{"compound": "VSi2", "space_group": "P6222", "system": "interstitial V, in an open site, not as a dumbbell, lowest such form found", "method": "r²SCAN + dilute-defect thermodynamics", "remark": "not checked against measurements", "effective (Arrhenius) formation energy at 300 °C (stoichiometric crystal) [eV]": 5.71, "effective (Arrhenius) formation energy at 300 °C (0.2 at.% excess Si) [eV]": 7.79, "effective (Arrhenius) formation energy at 300 °C (0.2 at.% excess V) [eV]": 4.32}